Calculated properties

When NaLi$_{2}$PuBi$_{2}$ (space group P$\bar{3}$m1, No. 164) is calculated with r²SCAN+rVV10, the intraband plasma frequency is 0.72 eV, the square root of the mean-square Fermi velocity is 2.22 ×10⁵ m/s, the ρ·λ is 417 ×10⁻¹⁶ Ω m², the smallest principal plasma frequency is 0.36 eV, the largest intraband plasma frequency is 0.85 eV and the ρλ along the most favorable axis is 309 ×10⁻¹⁶ Ω m².
We ran r2SCAN meta-GGA on La3Ni2Ga3 (space group C2/m) and found that its intraband plasma frequency is 2.21 eV, its square root of the mean-square Fermi velocity is 2.49 ×10⁵ m/s, its ρ·λ is 27.9 ×10⁻¹⁶ Ω m², its smallest principal plasma frequency is 2.01 eV, its largest intraband plasma frequency is 2.33 eV and its ρλ along the most favorable axis is 26.1 ×10⁻¹⁶ Ω m².
When Tb$_{2}$CoGa$_{8}$ (space group P4/mmm, No. 123) is calculated with r2SCAN meta-GGA, the intraband plasma frequency is 5.06 eV, the square root of the mean-square Fermi velocity is 7.21 ×10⁵ m/s, the ρ·λ is 14.8 ×10⁻¹⁶ Ω m², the smallest principal plasma frequency is 3.33 eV, the largest intraband plasma frequency is 5.73 eV and the ρλ along the most favorable axis is 11.8 ×10⁻¹⁶ Ω m².
When ordered Sr$_{0.5}$Ca$_{0.5}$Ga$_{2}$ (space group Imm2, No. 44) is calculated with r2SCAN meta-GGA, the intraband plasma frequency is 2.81 eV, the square root of the mean-square Fermi velocity is 6.34 ×10⁵ m/s, the ρ·λ is 42.2 ×10⁻¹⁶ Ω m², the smallest principal plasma frequency is 2.42 eV, the largest intraband plasma frequency is 3.44 eV and the ρλ along the most favorable axis is 29.2 ×10⁻¹⁶ Ω m².
We ran r2SCAN meta-GGA on Ba$_{3}$Pd$_{4}$Sn$_{2}$ (space group C2/m, No. 12) and found that its intraband plasma frequency is 2.62 eV, its square root of the mean-square Fermi velocity is 3.68 ×10⁵ m/s, its ρ·λ is 28.5 ×10⁻¹⁶ Ω m², its smallest principal plasma frequency is 1.74 eV, its largest intraband plasma frequency is 3.24 eV and its ρλ along the most favorable axis is 19.1 ×10⁻¹⁶ Ω m².
We ran r2SCAN meta-GGA on Pd$_{4}$AgSn (space group C2/m, No. 12) and found that its intraband plasma frequency is 5.97 eV, its square root of the mean-square Fermi velocity is 7.61 ×10⁵ m/s, its ρ·λ is 10.9 ×10⁻¹⁶ Ω m², its smallest principal plasma frequency is 5.36 eV, its largest intraband plasma frequency is 6.25 eV and its ρλ along the most favorable axis is 10.3 ×10⁻¹⁶ Ω m².
We ran r2SCAN meta-GGA on Ti2CTe (space group P63/mmc) and found that its intraband plasma frequency is 2.92 eV, its square root of the mean-square Fermi velocity is 3.84 ×10⁵ m/s, its ρ·λ is 25.1 ×10⁻¹⁶ Ω m², its smallest principal plasma frequency is 2.82 eV, its largest intraband plasma frequency is 3.10 eV and its ρλ along the most favorable axis is 23.3 ×10⁻¹⁶ Ω m².
We ran r2SCAN meta-GGA on Ag3Al4 (space group Imm2) and found that its intraband plasma frequency is 7.60 eV, its square root of the mean-square Fermi velocity is 10.3 ×10⁵ m/s, its ρ·λ is 9.34 ×10⁻¹⁶ Ω m², its smallest principal plasma frequency is 7.22 eV, its largest intraband plasma frequency is 8.19 eV and its ρλ along the most favorable axis is 8.39 ×10⁻¹⁶ Ω m².